Task: estimate the DFT-r2SCAN result for ZnRhTi4 [P4/mmm, tetragonal].
Answer: Ti–Rh nearest-neighbor distance 2.68 Å and Ti–Zn nearest-neighbor distance 2.74 Å

Task: estimate the r2SCAN+U result for KMn2O(HPO4)(PO4) [P21/m].
Answer: H–O nearest-neighbor distance 0.97 Å, P–O nearest-neighbor distance 1.52 Å, Mn–O nearest-neighbor distance 1.91 Å and K–O nearest-neighbor distance 2.64 Å

Q: What does DFT-r2SCAN give for Mo3Cr [Cmmm]?
A: The Mo–Cr nearest-neighbor distance is 2.66 Å and the d_NN(Mo–Mo) is 2.69 Å.

Task: estimate the DFT-r2SCAN result for Au2Tm [I4/mmm, tetragonal].
Answer: d_NN(Au–Au) 2.93 Å and Tm–Au nearest-neighbor distance 2.98 Å

Q: What does DFT-r2SCAN give for Ga3Ag2Ca2 [C2/m, monoclinic]?
A: The d_NN(Ga–Ga) is 2.62 Å, the Ag–Ga nearest-neighbor distance is 2.72 Å and the Ca–Ag nearest-neighbor distance is 3.06 Å.

Q: What does r2SCAN+rVV10 give for Cs4OI2 [I4/mmm, tetragonal]?
A: The Cs–O nearest-neighbor distance is 2.79 Å and the Cs–I nearest-neighbor distance is 3.96 Å.

Q: What does DFT-r2SCAN give for Pt2Ni5Fe [Pbam, orthorhombic]?
A: The Fe–Ni nearest-neighbor distance is 2.55 Å, the d_NN(Ni–Ni) is 2.55 Å and the Ni–Pt nearest-neighbor distance is 2.56 Å.

Q: What does DFT-r2SCAN give for Mg6PdSb2 [P-62m]?
A: The Mg–Pd nearest-neighbor distance is 2.72 Å and the Mg–Sb nearest-neighbor distance is 2.89 Å.

Task: estimate the DFT-r2SCAN result for Mn2SrAsP [I4mm, tetragonal].
Answer: Mn–P nearest-neighbor distance 2.43 Å, Mn–As nearest-neighbor distance 2.53 Å and Sr–P nearest-neighbor distance 3.34 Å

Task: estimate the DFT-r2SCAN result for Hf6Si2B [P-62m, hexagonal].
Answer: Hf–B nearest-neighbor distance 2.48 Å and Hf–Si nearest-neighbor distance 2.81 Å

Task: estimate the DFT-r2SCAN result for NbTi4B6 [Cmmm, orthorhombic].
Answer: d_NN(B–B) 1.79 Å, Ti–B nearest-neighbor distance 2.33 Å and Nb–B nearest-neighbor distance 2.42 Å

Task: estimate the DFT-r2SCAN result for InMn4C2As [P-6m2, hexagonal].
Answer: Mn–C nearest-neighbor distance 1.97 Å, Mn–As nearest-neighbor distance 2.49 Å and Mn–In nearest-neighbor distance 2.87 Å

Task: estimate the DFT-r2SCAN result for Ag3Sr4Li [Pmm2, orthorhombic].
Answer: Li–Ag nearest-neighbor distance 2.80 Å, d_NN(Ag–Ag) 2.88 Å, Sr–Ag nearest-neighbor distance 3.34 Å and Li–Sr nearest-neighbor distance 3.37 Å

Q: What does r2SCAN+rVV10 give for PdClF3 [P1, triclinic]?
A: The Pd–F nearest-neighbor distance is 1.93 Å and the d_NN(Cl–Cl) is 1.99 Å.

Q: What does r2SCAN+U give for CoCuAg2O4 [P2/m, monoclinic]?
A: The Co–O nearest-neighbor distance is 1.91 Å, the Cu–O nearest-neighbor distance is 1.97 Å and the Ag–O nearest-neighbor distance is 2.08 Å.

Q: What does DFT-r2SCAN give for Mg3IrAg [Cmcm]?
A: The Mg–Ir nearest-neighbor distance is 2.66 Å and the Mg–Ag nearest-neighbor distance is 2.73 Å.

Task: estimate the DFT-r2SCAN result for Al2NiHf [P4/mmm, tetragonal].
Answer: Ni–Al nearest-neighbor distance 2.50 Å and d_NN(Hf–Hf) 2.94 Å

Task: estimate the DFT-r2SCAN result for Ga2RhMn [P4/mmm, tetragonal].
Answer: Mn–Ga nearest-neighbor distance 2.68 Å and Rh–Ga nearest-neighbor distance 2.68 Å

Q: What does r2SCAN+rVV10 give for Mn3Cs2Se4 [Ibam, orthorhombic]?
A: The Mn–Se nearest-neighbor distance is 2.52 Å and the Cs–Se nearest-neighbor distance is 3.67 Å.

Task: estimate the DFT-r2SCAN result for Pd2Mn [Pnma, orthorhombic].
Answer: Mn–Pd nearest-neighbor distance 2.67 Å

Q: What does DFT-r2SCAN give for Ag2MgLa [Amm2, orthorhombic]?
A: The d_NN(Ag–Ag) is 2.81 Å, the Mg–Ag nearest-neighbor distance is 3.00 Å and the La–Ag nearest-neighbor distance is 3.01 Å.

Task: estimate the DFT-r2SCAN result for Sn7Co2La3 [Cmmm, orthorhombic].
Answer: Co–Sn nearest-neighbor distance 2.50 Å and La–Sn nearest-neighbor distance 3.27 Å

Q: What does DFT-r2SCAN give for AgPtSr2 [P4/mmm, tetragonal]?
A: The Sr–Pt nearest-neighbor distance is 3.18 Å and the Sr–Ag nearest-neighbor distance is 3.37 Å.

Task: estimate the r2SCAN+rVV10 result for Ag3Fr4Cl10 [I4/mmm, tetragonal].
Answer: Ag–Cl nearest-neighbor distance 2.56 Å and Fr–Cl nearest-neighbor distance 3.53 Å